compound; space group; case; method; walk-off angle along the optimal phase-matching direction at 10600 nm [°]; double refraction for 10600 nm light; min. phase-matched λ_2ω [nm]
orthorhombic RbKPdTe₂; Imm2, #44; wavelength: 10600; crystal optics for second-harmonic generation (r²SCAN+rVV10's bands, shifted to HSE06's gap); 22.5; 1.143; 1116